Computed values

Formula; Symmetry; Functional; Result
orthorhombic Zn5Pt3La2; No. 72; DFT (r2SCAN); "unscreened plasma energy of the conduction electrons 2.93 eV; minimum unscreened plasma energy over polarizations 2.45 eV; lowest-energy plasmon 13.03 eV; localised surface plasmon Q factor (−ε_1/ε_2) for 633 nm light 0.47; fraction of incident sunlight absorbed by an opaque specimen 37 %; light transmittance τ_v of a 10 nm layer 32 %"
monoclinic C14H11Cl2N; No. 4; r2SCAN+rVV10; "nitrogen electric field gradient (V_zz) -9.51 ×10²¹ V/m²; quadrupole asymmetry parameter for nitrogen 0.24; magnitude of e²qQ/h at the N site 4.70 MHz; N NQR frequency ν_NQR (highest line) 3.81 MHz"
Sr2Cr(CO3)F5; P21/c; r2SCAN+U; electron effective mass 32.00 mₑ
tetragonal Bi2InZr; No. 123; r2SCAN+rVV10; "magnitude of e²qQ/h at the In site 416 MHz; In NQR frequency ν_NQR (highest line) 69.3 MHz; bismuth electric field gradient (V_zz) 33.1 ×10²¹ V/m²; quadrupole asymmetry parameter for bismuth 0.00; magnitude of e²qQ/h at the Bi site 338 MHz; Bi NQR frequency ν_NQR (highest line) 56.3 MHz"
trigonal Zr2HfN3; No. 164; DFT (r2SCAN); "unscreened plasma energy of the conduction electrons 8.14 eV; minimum unscreened plasma energy over polarizations 7.85 eV; lowest-energy plasmon 3.36 eV; above-plasmon transparency window width 0.15 eV; localised surface plasmon Q factor (−ε_1/ε_2) for 633 nm light 8.3; fraction of incident sunlight absorbed by an opaque specimen 10 %"
orthorhombic CdS2O4As2F12; No. 43; DFT (r2SCAN); "cadmium electric field gradient (V_zz) 3.83 ×10²¹ V/m²; quadrupole asymmetry parameter for cadmium 0.78; arsenic electric field gradient (V_zz) 4.22 ×10²¹ V/m²; quadrupole asymmetry parameter for arsenic 0.77; magnitude of e²qQ/h at the As site 31.8 MHz; As NQR frequency ν_NQR (highest line) 17.4 MHz"
Ag2AuZn2; C2/m; DFT (r2SCAN); "interband contribution to ε_2 at 0.5 eV 91; interband contribution to ε_2 at 0.75 eV 45; interband contribution to ε_2 at 1 eV 25; interband contribution to ε_2 at 1.25 eV 18; interband contribution to ε_2 at 1.5 eV 13; interband contribution to ε_2 at 2 eV 7.0"
barytocalcite Ba0.5Ca0.5CO3; -; DFT (r2SCAN); "shortest C–O distance 1.27 Å; shortest Ca–O distance 2.31 Å; shortest Ba–O distance 2.74 Å"